Calculated properties

## V3WO8 (space group Immm)
r2SCAN results
remark: doubtful: the cell and its end members may not have kept one structure
ΔH_mix relative to VO2 (P42/mnm) and WO2 (P42/mnm): -95.07 meV per atom